First-principles data

With OFR2, we obtain for neutral antisite zirconium on the hafnium sublattice in Sn2ZrHf2Se10 (space group P-1) (30-atom supercell) a density of states within about 0.4 eV of the Fermi energy of 0.259 states/eV per atom.
With DFT-PBEsol, we obtain for the (100) surface plane of RuRb2Cl4Br2 (space group I4/mmm) (thickness t = 3.6 Å) a magnetic moment per atom of 0.2 Bohr magnetons per atom.
With DFT-PBEsol, we obtain for MnSb4Se7 (space group C2/m) (remark: not the ground state) a maximum local spin moment of 4.218 μ_B.
With PET-MAD-S 1.6 (machine-learned potential), we obtain for indium incorporated on the titanium sublattice in Pd2Ti (space group I4/mmm) (1-in-9 replacement) a substitution energy of 0.5 eV.
Calculations on neutral antisite tin on the iron sublattice (next to 12 Fe and 2 Sn) in SnFe5 (space group P-3m1) (36-atom supercell) with hybrid DFT (HSE06) yield a density of states within about 0.4 eV of the Fermi energy of 0.302 states/eV per atom, a spin polarization near EF of -16.17 %, a net μ_spin per cell of 79.95 μ_B and a maximum local spin moment of 3.028 μ_B.
Calculations on the (010) surface of Cs2SiH2F4 (space group C2/m) (5.9 Å film) with hybrid DFT (HSE06) yield a calculated minimum vertical band gap of 5.172 eV.
Calculations on Ge3Si3N8 (space group Cc) with MACE-MPA-0 (machine-learned potential) yield a Debye characteristic temperature from elastic data of 714.9 K.
Calculations on a neutral tin-site vacancy (site 1 of 3) in Sn3Cu2Au (space group P-3m1) (vs. pure elements, 36 atoms/cell) with optB88-vdW (remark: doubtful: it includes the strain energy of another functional's geometry) yield an E_form of 1.6 eV.
With hybrid DFT (HSE06), we obtain for indium incorporated on the magnesium sublattice in MgRb3H5 (space group I4/mcm) (1-in-4 replacement) a calculated largest eigenvalue gap in the neighborhood of the Fermi level of 3.821 eV and a calculated occupied-unoccupied gap of 0.000 eV.
With AM05, we obtain for tantalum incorporated on the scandium sublattice (3-fold site) in Sc4P3Te (space group P6_3/mmc) (Ta doping level: 12.5%) a density of states within about 0.4 eV of the Fermi energy of 0.324 states/eV per atom.
With DFT-PBEsol, we obtain for Zr4C2NO (space group Cmmm) an isotropic aggregate VP of 7.982 km/s, a S-wave velocity of the polycrystalline material of 4.726 km/s and a Debye characteristic temperature from elastic data of 676.0 K.
Calculations on Al2Rh4FeMn (space group P4/mmm) with SCAN+rVV10 yield a density of states within about 0.4 eV of the Fermi energy of 0.228 states/eV per atom, a spin polarization near EF of 55.44 % and a maximum local spin moment of 3.883 μ_B.
With SG4, we obtain for lead incorporated on the aluminum sublattice in Al2CuIr (space group Fm-3m) (1-in-16 replacement) a density of states within about 0.4 eV of the Fermi energy of 0.380 states/eV per atom.
Calculations on Zr5ZnPb3 (space group P63/mcm) with hybrid DFT (HSE06) yield a density of states within about 0.4 eV of the Fermi energy of 0.529 states/eV per atom.
With DFT (r2SCAN), we obtain for the (100) surface plane of InNi2La2 (space group P4/mbm) (thickness t = 3.8 Å) (remark: doubtful) an E_vac − EF of 2.4 eV.
Calculations on PdScY (space group Pnma) with hybrid DFT (HSE06) (remark: doubtful: it includes the strain energy of another functional's geometry) yield a heat of formation of -0.8 eV/atom.
With DFT-PBEsol, we obtain for the (001) surface plane of Ni2Ir (space group I4/mmm) (thickness t = 20.6 Å) a density of states within about 0.2 eV of the Fermi energy of 1.764 states/eV per atom.
With vdW-DF3-opt2, we obtain for the (11-20) surface plane of Si4C (space group R-3m) (thickness t = 3.5 Å) (remark: doubtful) an E_vac − EF of 4.8 eV.
Calculations on the (010) surface plane of ZnRu6V5 (space group Cmmm) (thickness t = 6.3 Å) with DFT-PBEsol yield a density of states within about 0.2 eV of the Fermi energy of 1.145 states/eV per atom.
Calculations on a neutral native gold interstitial in AuPt3La4 (space group Pmm2) (vs. pure elements, 32 atoms/cell) with PET-OMat-S (machine-learned potential) yield an E_form of 0.9 eV.
With PET-OMat-S (machine-learned potential), we obtain for As substituting for Sn in Cu2Sn (space group P4/nmm) (1 in 8) a substitution energy of 0.2 eV.
With SCAN+rVV10, we obtain for neutral antisite lead on the bismuth sublattice (site 2 of 3) in TiFe3Bi3PbO12 (space group P1) (40-atom supercell) (remark: not the ground state; doubtful) a calculated largest eigenvalue gap in the neighborhood of the Fermi level of 0.749 eV.
Calculations on Sn8Ge3Si5 (space group Pm) with DFT (r2SCAN) yield a unit-cell edge length a of 8.584 Å, a b of 4.244 Å and a cell parameter along the c axis of 12.82 Å.
Calculations on the (110) surface plane of AlRh2Ta (space group P4/mmm) (thickness t = 6.1 Å) with hybrid DFT (HSE06) (remark: doubtful: it includes the strain energy of another functional's geometry) yield a surface energy per unit area of 2.6 J/m^2.